formula; system; functional; remark; lower principal in-plane strain from the bulk's lattice (positive if tensile) [%]; higher principal in-plane strain from the bulk's lattice (positive if tensile) [%]; energy gained by relaxing the in-plane lattice [meV per cation]
a free-standing (110) film of 8 cation layers cut from tetragonal (P42/nmc) HfO2; indexed on a 3.6 × 3.6 × 5.2 Å cell, in-plane lattice relaxed, with areas as cut, bare; r2SCAN+rVV10; not checked against measurements; -2.05; -0.51; 17.0
a free-standing (111) film of 5 cation layers cut from polar orthorhombic (Pca21) Hf0.5Zr0.5O2; polar axis c, Hf and Zr in alternate planes, in-plane lattice relaxed, with areas as cut, with 1 × (OH⁻ added on the positive face and H⁺ added on the negative face) per 45 Å² cell; r2SCAN+rVV10; not checked against measurements; -2.66; -0.29; 21.1
a free-standing (110) film of 4 cation layers cut from tetragonal (P42/nmc) ZrO2; indexed on a 3.6 × 3.6 × 5.2 Å cell, in-plane lattice relaxed, with areas as cut, bare, held to its symmetry; r2SCAN+rVV10; "not checked against measurements; keeps its phase only while its symmetry is held"; -2.51; -1.49; 34.4